Computed values

At the DFT (r2SCAN) level, ScZnSi in No. 194 shows an electronic DOS at the Fermi energy of 0.18 per eV per atom. At the DFT (r2SCAN) level, Ti3PdPtIn3 in No. 174 shows an electronic DOS at the Fermi energy of 0.39 per eV per atom. At the DFT (r2SCAN) level, Sc3ZnC in Pm-3m shows an electronic DOS at the Fermi energy of 0.59 per eV per atom. At the DFT (r2SCAN) level, CaAgZn in No. 44 shows an electronic DOS at the Fermi energy of 0.55 per eV per atom. According to DFT (r2SCAN), Sc5MgAu4 in No. 123 has an electronic DOS at the Fermi energy of 0.69 per eV per atom. At the DFT (r2SCAN) level, FeCo4 in No. 12 shows an electronic DOS at the Fermi energy of 0.77 per eV per atom. According to DFT (r2SCAN), La2Pt4Zn3Ge in No. 115 has an electronic DOS at the Fermi energy of 0.48 per eV per atom. According to DFT (r2SCAN), Au2InSb in Pm has an electronic DOS at the Fermi energy of 0.39 per eV per atom. According to DFT (r2SCAN), Au8Zn3Al2 in No. 65 has an electronic DOS at the Fermi energy of 0.30 per eV per atom. At the r2SCAN+rVV10 level, K4Pu3ZrS8 in R-3m shows an electronic DOS at the Fermi energy of 0.53 per eV per atom. According to DFT (r2SCAN), Mg3Pd3Al in R-3m has an electronic DOS at the Fermi energy of 0.43 per eV per atom. At the DFT (r2SCAN) level, Sc3NiRh2In3 in P-62m shows an electronic DOS at the Fermi energy of 0.64 per eV per atom. At the DFT (r2SCAN) level, SrRh3Si2 in No. 191 shows an electronic DOS at the Fermi energy of 0.30 per eV per atom. At the DFT (r2SCAN) level, Y4Ni11In20 in No. 12 shows an electronic DOS at the Fermi energy of 0.38 per eV per atom. According to DFT (r2SCAN), Sc4Nb2Sn3N3 in C2/c has an electronic DOS at the Fermi energy of 0.37 per eV per atom. According to DFT (r2SCAN), Sr2RuGa6 in No. 164 has an electronic DOS at the Fermi energy of 0.31 per eV per atom. At the DFT (r2SCAN) level, Zr2NiAl8 in No. 123 shows an electronic DOS at the Fermi energy of 0.38 per eV per atom. At the DFT (r2SCAN) level, Sc3GaN in Cmcm shows an electronic DOS at the Fermi energy of 0.42 per eV per atom. At the r2SCAN+rVV10 level, Tl2U3S8 in No. 12 shows an electronic DOS at the Fermi energy of 0.086 per eV per atom. According to DFT (r2SCAN), Pt2RhSb in No. 123 has an electronic DOS at the Fermi energy of 0.49 per eV per atom. At the DFT (r2SCAN) level, Sr2NiRhGa4 in No. 38 shows an electronic DOS at the Fermi energy of 0.46 per eV per atom. According to DFT (r2SCAN), Nb2V3Rh in No. 194 has an electronic DOS at the Fermi energy of 0.93 per eV per atom. According to DFT (r2SCAN), Sc3Ir7P4 in No. 12 has an electronic DOS at the Fermi energy of 0.33 per eV per atom. According to DFT (r2SCAN), CaLa2Cu9 in No. 166 has an electronic DOS at the Fermi energy of 0.40 per eV per atom.